Simulation summary

With TASK, we obtain for an Al vacancy near the interface of SiO₂ on polar Al₀.₂₅Ga₀.₇₅N surfaces (0.6 Å into the Al0.25Ga0.75N from interface 1, the metal face, (0001), of Al0.25Ga0.75N against SiO2, at a site bonded to 3 N + 1 O) (remark: one site in one model; a metastable level in HSE06; a broken-symmetry spin state; the same calculation in HSE06 missed its lab check) a defect transition level (0/-1) above EV of Al₀.₂₅Ga₀.₇₅N of 0.59 eV.
Calculations on substitutional Mg on the Ga site near the interface of Al₂O₃ on Al₀.₂₅Ga₀.₇₅N(0001) (3.5 Å into the Al0.25Ga0.75N from interface 1, the Ga face, (0001), of Al0.25Ga0.75N against Al2O3) with HISS (remark: one site in one model; the same calculation in HSE06 missed its lab check) yield a defect transition level (0/-1) above EV of Al₀.₂₅Ga₀.₇₅N of 0.96 eV.